First-principles data

| formula | space group | system | theory | remark | result |
|---|---|---|---|---|---|
| trinickel silicide | Pm-3m | L1_2 structure, uniaxial tension along [110], all other stress components relaxed | r²SCAN | past the first instability in r2SCAN | stored elastic energy at 12.5% elongation 88.2 meV/atom |
| Ge | Fd-3m | ordered alloy with Ti on 1 of 16 Ge sites, neutral Ge15Ti cell of symmetry F-43m, in shear on (111) along [11-2], other stresses relaxed | r²SCAN | - | E_strain at shear strain γ = 1.4% 0.5 meV/atom; E_strain at shear strain γ = 3.5% 3.0 meV/atom; E_strain at shear strain γ = 7% 11.8 meV/atom; E_strain at shear strain γ = 10.5% 25.8 meV/atom; E_strain at shear strain γ = 14% 44.2 meV/atom; E_strain at shear strain γ = 17.5% 66.3 meV/atom |
| Ru | Fm-3m | in uniaxial strain normal to (100), lateral lattice held | r²SCAN | run without spin, though a magnetic state lies lower at the highest stress | stored elastic energy at 1.2% elongation 2.8 meV/atom; stored elastic energy at 3% elongation 17.5 meV/atom; stored elastic energy at 6% elongation 66.8 meV/atom |
| indium monoarsenide | F-43m | [110] compression with full transverse and shear relaxation | r²SCAN | - | stored elastic energy at 12% strain in compression 121.8 meV/atom |